First-principles data

SnGeSb4Se4Te4 (space group #8) | r²SCAN (remark: doubtful: it includes the strain energy of another functional's geometry) | energy of mixing from GeSb2Se2Te2 and SnSb2Se2Te2 in the R3m structure -0.075 meV/atom